* HfSnPtSe6 [P3m1], neutral Hf vacancy (V_{Hf}), 36-atom cell: r2SCAN+D3(BJ) calculated energy of the lowest unoccupied state relative to the highest occupied state 0.000 eV
* HfZr2SnS8 [C2/m]: MS2 calculated energy of the lowest unoccupied state relative to the highest occupied state 0.159 eV